First-principles data

hybrid DFT (HSE06) gives a Ga_Ti center in rutile titanium dioxide in P4₂/mnm, #136 (charge 0, spin 1/2, about C1 symmetry, nucleus: Ga with 6 O at 1.93 to 2.04 Å, part of the defect, 2.04 Å from the atom with the most spin) (remark: the isotropic part lacks core polarization) a ⁶⁹Ga isotropic hyperfine coupling of -54.1 MHz and a dipolar hyperfine coupling T(⁶⁹Ga) (A∥ = A_iso + 2T) of -0.77 MHz. DFT (r2SCAN) gives a Co_Ge center in alpha-germanium (N↑ − N↓ equivalent to 2 μB at q = -1 and 3 μB at q = -2) (remark: depends on the cell's size; this level is far from its measurements) an offset ΔQ of the potential energy curve minima for charge states -1 and -2 of 1.04 amu^½ Å and a max. atomic displacement, -1/-2 of 0.03 Å. DD-PBE0 on HSE06 geometries predicts that the Va_C-Hᵢ associate in carbon in Fd3̄m, #227 (charge 0, spin 3/2, about C3v symmetry, nucleus: C with 4 C at 1.54 Å, 2.52 Å from the atom with the most spin, mean of 3 alike, the lower in isotropic coupling's size of 2 such) (remark: a state with opposed spins is lower; not HSE06's ground state) has an isotropic HFCC for ¹³C of 3.80 MHz, a dipolar ¹³C hyperfine coupling constant T (A∥ = a_iso + 2T) of -0.40 MHz and a N↑ − N↓ in the atom's Voronoi cell of 0.014 electrons. PBEsol + Boltzmann transport with electron-phonon scattering predicts that B2 PdAl in Pm-3m (remark: the same calculation in r2SCAN missed its lab check on Hall coefficients for a constant mean free path; may not be converged) has a weak-field ordinary Hall coefficient at 295 K of 0.211 ×10⁻¹⁰ m³/C and a phonon-limited Hall mobility μH at 295 K of 2.7 cm²/Vs.